First-principles data

Co3Pd in No. 166 by PW91 → net spin moment 1.35 μ_B/atom